DFT results

formula; symmetry; case; functional; Curie temperature by the force theorem [K]
Fe7Co4Si5; Amm2; transition: Curie; PBE force theorem, Monte Carlo; 831